Simulation summary

* methylated amorphous SiO2 (a model of SiOCH), with 2.8 Si-CH3 and 1.4 OH per nm², reaction O-H* + Ta(NMe2)5 → O-Ta(NMe2)4* + HNMe2 (Ta(NMe2)5 = pentakis(dimethylamido)tantalum) at a full inhibitor layer of (dimethylamino)trimethylsilane (bound by SiMe3(NMe2) + H* → SiC3H9* + C2H7N; 0.7 per nm²), 1.45 nm² cell, gas at 10 Pa: transition-state theory on rev-vdW-DF2//r²SCAN+rVV10 (remark: not checked against measurements; one patch of a glass that a learned potential made; the slab may have a lower form; with estimated vibrations) log10 of the net rate per site in s⁻¹, ignoring competing reactions (150 °C) -5.0, log10 of the net rate per site in s⁻¹, ignoring competing reactions (250 °C) -4.4, log10 of the net rate per site in s⁻¹, ignoring competing reactions (350 °C) -4.0
* an isolated pair of neutral Y and Ir atoms, lowest electronic state found, head-on collision, by centre-of-mass energy: scalar-relativistic MP2 (remark: not checked against measurements; lacks spin-orbit coupling, which matters here) distance of closest approach (at 30 eV) 1.379 Å, distance of closest approach (at 100 eV) 1.163 Å
* amorphous WO3 (a proxy for native W oxide) versus amorphous SiO2 at OH surface densities of 4.1 and 4.1 nm⁻² respectively, initial uptake of bis(cyclopentadienyl)dihydridomolybdenum with no inhibitor, under 10 Pa of precursor: transition-state theory on HSE06-D3(BJ)//r²SCAN+rVV10 (no better than guessing on published processes) (remark: r2SCAN+rVV10 missed its lab check on sticking probabilities; first steps on ideal surfaces, not a film's selectivity; one patch of a glass that a learned potential made; the slab has a lower form; this approach missed its lab check on selectivity; uptake on SiO2 may be too high) log10 of the uptake rate on oxidised W over that on SiO2 (350 °C) 2.1
* amorphous SiOCN with 11 at.% H (Si40O40N18C10H14 model), reaction Si-N + HF → Si-F + H-N of one molecule with one Si-N bond, one site chosen for a low-lying product: 1.75 Å bond, attacked Si with 2 O and 2 N neighbors, leaving N with 3 Si neighbors, angles to the bond 125° and 126°: transition-state theory on r²SCAN+rVV10 (remark: not checked against measurements; the glass is a bond-switching model; may be several orders of magnitude too high; no tunnelling or back reaction) log10 of the rate constant in s⁻¹ (once the molecule is beside the bond, 25 °C) -2.6, log10 of the rate per bond in s⁻¹ (in equilibrium with the gas at 1 bar, 25 °C) -2.8
* unsupported (001) nanosheet comprising 6 cationic layers of m-HfO2 (P21/c), each face with 1 O exchanged for NH per 26 Å²: r²SCAN+rVV10 (remark: not checked against measurements) spacing between cation layers 1 and 2 (counted from the surface, mean of both faces) 2.612 Å, spacing between cation layers 2 and 3 (counted from the surface, mean of both faces) 2.623 Å, spacing between cation layers 3 and 4 (counted from the surface, mean of both faces) 2.617 Å
* 5-atom Ir cluster on bare β-Si3N4(0001), most stable structure that is 3D or stands on the surface: r²SCAN+rVV10 (remark: the surface is metastable, as it has a lower form) shortest Ir-Ir distance within the cluster 2.32 Å, shortest distance to a surface N atom 1.98 Å, net Bader charge on the cluster -0.70 e, net Hirshfeld spin moment on the cluster 0.8 μB, adhesion energy against the free cluster frozen in this shape (positive if bound) 14.93 eV
* the Σ3 (77-5)/(-1 -1 11)[1-10] asymmetric tilt grain boundary in rock-salt TiN: DFT-PBEsol (remark: not checked against measurements) work of separation 2.70 J/m²
* amorphous oxide with a metal composition of In:Ga:Zn = 1:1:2, O atom (bonded to 2 Ga and 1 Zn at 1.83 to 2.00 Å), sample 1, generated by quenching, no defect introduced: HSE06 on r²SCAN geometries (remark: such values missed their lab check; a learned potential made the glass) quadrupole coupling C_Q of ¹⁷O 4.90 MHz
* CH3CH(CH2)CH3* → CH3C(CH2)CH3* + H* on Al/Ir-terminated IrAl(110): harmonic transition-state theory on rev-vdW-DF2 (remark: this method missed its lab check on barriers) log10 of the forward rate constant in s⁻¹ (200 °C) 9.1, log10 of the forward rate constant in s⁻¹ (300 °C) 9.8, log10 of the forward rate constant in s⁻¹ (400 °C) 10.4, log10 of the backward rate constant in s⁻¹ (300 °C, per site at unit coverages) 3.9
* otherwise H-terminated Si(110), reaction GeH3* → GeH* + H2(g) (elimination from an adsorbed fragment; the group's H leaves with one of its own H atoms) at two bonded surface atoms (Si-GeH3 and Si-H), 1.25 nm² supercell: ωB97M-V//r²SCAN+rVV10 (remark: not checked against measurements; the surface rearranged as it relaxed) reaction energy (to the separated products) 1.50 eV, reaction energy (to the adsorbed products, before desorption) 1.36 eV, desorption energy of the gaseous product 0.15 eV
* amorphous oxide with a metal composition of In:Ga:Zn = 2:1:1, O atom (neighbours Ga at 1.82 Å (which has 4 O), Zn at 1.99 Å (4 O), In at 2.09 Å (5 O); 2.85 Å from the defect) at an O vacancy (charge +2; the missing O was bonded to 2 In and 1 Ga; nearest metals In at 2.2 Å, Ga at 2.9 Å, Zn at 3.2 Å, In at 3.4 Å and Ga at 3.8 Å): HSE06 ΔSCF on r²SCAN geometries (remark: not checked against measurements; a learned potential made the glass; without the cell's charged background, about 0.2 eV higher per unit of positive charge) core-level O 1s binding-energy shift (relative to its element's mean in the defect-free film) 0.28 eV
* reactant complex of the gas-phase ligand exchange Ni(CH2CHCH2)Cp + AlH(CH3)2 → NiHCp + Al(CH2CHCH2)(CH3)2, 2S+1 = 1: r²SCAN-D4//ωB97X-D3(BJ) (remark: not checked against measurements) enthalpy at 298 K relative to the separated reactants -82.1 kJ/mol
* Co (space group Fm-3m), free-standing 0.56 nm diameter [111] nanowire, 14 atoms per repeat, 300 K, current along the wire: DFT-PBEsol (remark: not checked against measurements; a lower magnetic state may have been missed; very sensitive to the Fermi level) ballistic conductance 1.93 G₀, ballistic conductance per cross-sectional area 0.616 ×10¹⁵ S/m², ratio to the bulk's ballistic conductance per area 0.377, ratio to the bulk's conductivity (at the same constant relaxation time) 0.282, share of the ballistic conductance in the majority spin channel 40 %
* Cd/h-BN free-standing monolayer with a pentagon-heptagon grain boundary, tilt angle 21.8°, homoelemental B-B bonds (one Cd atom), initial adsorption site, atom arriving from below: r²SCAN+rVV10 (remark: this method missed its lab check) height above the sheet's mid-plane -3.15 Å
* reaction of Si3H8* with Br* to form SiH3SiH2SiH2* and HBr* on Si-terminated C49-TiSi2(021) (cell with a < c < b): rev-vdW-DF2 (remark: this method missed its lab check; an adsorbate has partly split) activation barrier from the separately adsorbed reactants 1.33 eV
* wurtzite InN, Mg at the In position (Mg_In), [defect] = 1×10²⁰ cm⁻³, q = -1, ignoring scattering from mobile carriers: r²SCAN + T-matrix and Boltzmann transport (remark: this method missed its lab check on dopants that give free carriers; the defect's scattering is probably a little low) mean phonon-defect scattering rate from the force-constant change alone (0.5 THz) 0.0017 ns⁻¹, mean phonon-defect scattering rate from the force-constant change alone (1 THz) 0.037 ns⁻¹, mean phonon-defect scattering rate from the force-constant change alone (1.5 THz) 0.22 ns⁻¹, mean phonon-defect scattering rate from the force-constant change alone (2 THz) 0.81 ns⁻¹, mean phonon-defect scattering rate from the force-constant change alone (3 THz) 10 ns⁻¹, mean phonon-defect scattering rate from the force-constant change alone (4 THz) 6.8 ns⁻¹
* InGaZnO4 (amorphous, low density, 4.75 g/cm³), O atom (bonded to 1 In, 1 Ga and 2 Zn; 2.64 Å from the defect) at an O vacancy holding two H (charge 0; as two H on metals; the missing O was bonded to 2 In, 1 Ga and 1 Zn; nearest metals In at 2.0 Å, Ga at 2.3 Å, In at 2.5 Å, Zn at 2.5 Å and Zn at 3.4 Å): HSE06 on r²SCAN geometries (remark: such values missed their lab check; a learned potential made the glass) quadrupole coupling C_Q of ¹⁷O -2.73 MHz
* Ru (space group P63/mmc), jump of one solute Cr atom into a neighboring Ru vacancy, 2.7 Å jump with fractional vector 1, 1, 0: PBEsol + a wind-force scattering model (remark: the same calculation in r2SCAN missed its lab check; the functionals differ widely; its sign is often wrong in transition metals) electron-wind coefficient K, the wind's effective charge times the resistivity (negative if pushed along the electron flow) (current along the jump) 142 μΩ cm
* gas-phase InH2⁺ production via e⁻ + InH2(OH2) → InH2⁺ + H2O + 2e⁻: ωB97M-V//ωB97X-D3(BJ) (remark: not checked against measurements) thermochemical threshold energy at 0 K 7.01 eV
* SiH2I adsorbed at the (011) face of PtSi with Si termination (axis convention b < a < c): r²SCAN+rVV10//rev-vdW-DF2 (remark: the same calculation in rev-vdW-DF2 missed its lab check) formation energy (against SiH4(g), HI(g) and H2(g)) -1.99 eV
* GaF3(01-12) (5-fold-coordinated site), reaction Ga(OCH3)2* + F* → Ga vacancy + GaF(OCH3)2(g) at a top Ga atom (originally bonded to 5 F), 2.01 nm² supercell: rev-vdW-DF2//r²SCAN+rVV10 (remark: not checked against measurements; a state may be metastable) desorption energy of the etch product 4.18 eV
* Co-doped m-ZrO2 (P21/c), 9.38 cat% Co, with 4.69% compensating O vacancies, no applied stress, one SQS realization with cell contents Zr29Co3O61: DFT-HSE06 (remark: not checked against measurements) mean optical permittivity 4.41
* amorphous Al2O3 with 7.2 OH per nm², reaction Mo(cht)(CO)3 → Mo(cht)(CO)2* + CO (Mo(cht)(CO)3 = tricarbonyl(cycloheptatriene)molybdenum) at a full inhibitor layer of acetylacetone (enol) (bound by Hacac + OH* → C5H7O2* + H2O; 3.6 per nm²), less one molecule per cell,, 1.11 nm² cell, gas at 10 Pa: transition-state theory on HSE06-D3(BJ)//r²SCAN+rVV10 (remark: not checked against measurements; a lower path may exist; an unconfirmed saddle; one patch of a glass that a learned potential made; the slab has a lower form; with estimated vibrations) log10 of the net rate per site in s⁻¹, ignoring competing reactions (150 °C) -29.1, log10 of the net rate per site in s⁻¹, ignoring competing reactions (250 °C) -24.0, log10 of the net rate per site in s⁻¹, ignoring competing reactions (350 °C) -20.5
* HfO2/SiO2 on Si(001) (model 2), mean line of the regular Si atoms inside the amorphous SiO2 on the channel's lower face in a stack: PBEsol ΔSCF on HSE06 geometries (remark: one small model of the interface; includes this model's interface dipole) core-level Si 2p binding energy (from the valence band maximum of Si, calibrated to one measured line) 102.83 eV